DFT results

alpha-aluminum oxide, defect pair of Al-site Zn and O-site Cl, charge 0, atom: Al with 5 O at 1.78 to 2.01 Å and 1 Cl at 2.13 Å, 2.1 Å from the defect by HSE06 ΔSCF on r²SCAN geometries (remark: such values missed their lab check, which had only other elements) => Al 2p binding energy shift with respect to the pristine bulk 0.03 eV